1. ordered Ta0.5Nb0.5P (Pc, No. 7): PBEsol volume 16 Å³/atom
2. TaTi3Si4 (Fmmm): PBE volume 15 Å³/atom
3. SrBaNaO6Cl (F-43m, No. 216): PBE volume 13 Å³/atom
4. SnMgSiO5 (Amm2, No. 38): r2SCAN calculated band gap 3.1 eV
5. ScAlN2 (P3m1), (11-20) surface, 10.0 Å film: PBEsol mean distance to the nearest neighbour 1.904 Å, distance between the film's outermost nuclei 8.585 Å, shortest distance between two atoms 1.811 Å
6. HfO2 (P42/nmc, No. 137), (100) surface plane, 19.7 Å slab: vdW-DF-cx ionization potential 5.7 eV
7. WZrBi2O8 (C2, No. 5), neutral vacancy on the Bi sublattice (VBi) (site 2 of 2), supercell of 24 atoms: PBEsol calculated gap between filled and empty levels 0.000 eV
8. ordered Li3OCl0.5Br0.5 (P4/mmm, No. 123), Mg on the Li site (MgLi) (site 2 of 3), 1 in every 18 substituted: r2SCAN (remark: doubtful: differences from other cells or methods may come from unequal k-meshes, smearings or other settings) largest spin moment on one atom 0.046 μB